Crystal & Space group & Case & Functional & Remark & Result \\
\hline
ordered Hg$_{0.5}$Zn$_{0.5}$Te & P$\bar{4}$m2, tetragonal & - & HISS & - & computed band gap E$_g$ 1.20 eV \\
Mg$_5$ZnO$_6$ & P4/mmm, tetragonal & - & r2SCAN & - & computed minimum vertical band gap 4.546 eV \\
InGa$_3$P$_3$As & Amm2, orthorhombic & uniaxially strained by -0.5% along [001] & MACE-MPA-0+D3(BJ) (machine-learned potential) & - & mean atomic volume 22.2 Å³/atom \\
BaCu$_2$TiS$_3$Se & P1, triclinic & - & r2SCAN+D3(BJ)-ATM & doubtful & static dielectric constant 12.3 \\
NiAgIn4 & P4/mmm & - & r2SCAN+rVV10 & - & DOS within ~0.2 eV of E$_F$ 0.352 states/eV per atom \\
Ge$_5$Si & P3m1, trigonal & - & r2SCAN-L & - & computed minimum vertical band gap 0.492 eV \\
AgBS2 & P21 & - & PET-OMAD-S (machine-learned potential) & - & mean atomic volume 17.8 Å³/atom \\
BaRaSe$_2$ & Pmmm, orthorhombic & 3:3 superlattice & GAM & doubtful & effective mass of electrons 0.46 m₀ \\
ordered Mg$_{0.5}$Cd$_{1.5}$Pd & P6/mmm, hexagonal & - & PET-OMat-S (machine-learned potential) & - & E$_f$ -0.22 eV atom⁻¹ \\
In$_3$Al$_2$N$_2$P$_3$ & R3m, rhombohedral & - & PET-OMAD-S (machine-learned potential) & without LO-TO splitting & top zone-centre optical mode 690 cm-1 \\
ordered Ta$_{0.125}$Nb$_{0.875}$ & P4/mmm, tetragonal & - & r2SCAN & - & theoretical density 9.565 g/cm^3; avg. NN distance r$_{NN}$ 2.860 Å; unit cell dimension a 4.662 Å; c 6.641 Å; average Nb-site bond length (8 nearest neighbors) 2.861 Å \\
TaPt$_2$ & Immm, orthorhombic & - & MS-PBEl & - & DOS within ~0.2 eV of E$_F$ 0.484 states/eV per atom; Fermi velocity averaged over the Fermi surface 6.471 10⁵ m/s; relative total energy (I4/mmm phase taken as zero) -18.03 meV per atom \\
Ca$_3$As$_2$P & P$\bar{6}$2m, hexagonal & uniaxially strained by -0.75% along [0001] & HSE06 & - & lowest ω$_{opt}$(Γ) (< 0 if imaginary) 92.19 cm-1 \\
Hf$_2$ZrAl$_6$ & P6/mmm, hexagonal & - & PBEsol & - & DOS within ~0.2 eV of E$_F$ 0.462 states/eV per atom; G$_{VRH}$ 72.48 GPa; VRH-averaged elastic modulus E 179.8 GPa; elastic tensor component C$_{11}$ 201.1 GPa; elastic tensor component C$_{12}$ 71.92 GPa; elastic tensor component C$_{13}$ 73.39 GPa \\
KPbTlBr6 & P312 & - & LDA & without LO-TO splitting & top zone-centre optical mode 153 cm-1 \\
CaAl$_2$O$_4$ & Cmcm, orthorhombic & - & HSE06 & - & computed minimum vertical band gap 6.266 eV \\